Simulation summary

formula, space group, system, functional, remark, result
Au3Pt5, R-3m, with the lattice vectors of Pt5Pd3, BEEF-vdW, doubtful, electronic DOS in a window of about ±0.2 eV centered on the Fermi energy 0.844 states/eV per atom
Cu2LaCaSi4, Amm2, -, HSE12, -, electronic DOS in a window of about ±0.2 eV centered on the Fermi energy 0.236 states/eV per atom
In2Li3, R-3m, ε_biax = -0.5% in the (0001) plane, r²SCAN, -, electronic DOS in a window of about ±0.2 eV centered on the Fermi energy 0.197 states/eV per atom; E_strained − E_unstrained 0.550 meV per atom; average in-plane stress (tensile positive) -0.559 GPa
AlWO4, Cmmm, -1.5% axial strain in the [010] direction, vdW-DF-cx, -, electronic DOS in a window of about ±0.2 eV centered on the Fermi energy 0.215 states/eV per atom
Ru5Au, P4/mmm, -, MS0, -, electronic DOS in a window of about ±0.2 eV centered on the Fermi energy 1.040 states/eV per atom
BiYLa2Te2, Imm2, -, LDA, -, electronic DOS in a window of about ±0.2 eV centered on the Fermi energy 0.514 states/eV per atom
CoIrNb6, I4/mmm, -, GGA-PBEsol, -, electronic DOS in a window of about ±0.2 eV centered on the Fermi energy 1.001 states/eV per atom
Sn2AuSr, Cmcm, +2% axial strain in the [100] direction, GGA-PBEsol, -, electronic DOS in a window of about ±0.2 eV centered on the Fermi energy 0.344 states/eV per atom; E_strained − E_unstrained 1.160 meV per atom; longitudinal stress in uniaxial tension (+) or compression (−) 0.798 GPa
Al3ZnCo4, P4/mmm, with the lattice vectors of Co4ZnGa3, r²SCAN, -, electronic DOS in a window of about ±0.2 eV centered on the Fermi energy 0.275 states/eV per atom; GH 125.8 GPa; VRH-averaged elastic modulus E 306.8 GPa; elastic modulus C11 311.5 GPa; elastic modulus C12 116.1 GPa; elastic modulus C13 118.6 GPa
Al3Ru2La3, C2/m, -, HSE03, -, electronic DOS in a window of about ±0.2 eV centered on the Fermi energy 0.495 states/eV per atom
SnCuNi2, Fm-3m, shear strain of +1.5% between the [110] and [001] directions, HSEsol, -, electronic DOS in a window of about ±0.2 eV centered on the Fermi energy 0.357 states/eV per atom; ⟨vF⟩ 9.283 10⁵ m/s; E_strained − E_unstrained 0.951 meV per atom; τ 1.623 GPa
InCo7, Fm-3m, -, GGA-PBEsol, -, electronic DOS in a window of about ±0.2 eV centered on the Fermi energy 1.554 states/eV per atom; spin polarization around the Fermi energy -75.10 %; highest spin magnetic moment among all atomic sites 1.638 Bohr magnetons
In3BN2As2, Cm, -, MS1, -, electronic DOS in a window of about ±0.2 eV centered on the Fermi energy 0.070 states/eV per atom
Sr4AgAu2Bi, R-3m, -, r²SCAN, -, electronic DOS in a window of about ±0.2 eV centered on the Fermi energy 0.408 states/eV per atom
In2Au, Fm-3m, ε_biax = -1.5% in the (110) plane, TM, -, electronic DOS in a window of about ±0.2 eV centered on the Fermi energy 0.327 states/eV per atom; ⟨vF⟩ 11.78 10⁵ m/s; average in-plane stress (tensile positive) -1.577 GPa
Ag3PdLa4, Pmm2, ε_biax = +0.75% in the (001) plane, r²SCAN, -, electronic DOS in a window of about ±0.2 eV centered on the Fermi energy 0.903 states/eV per atom; E_strained − E_unstrained 0.278 meV per atom; average in-plane stress (tensile positive) 0.309 GPa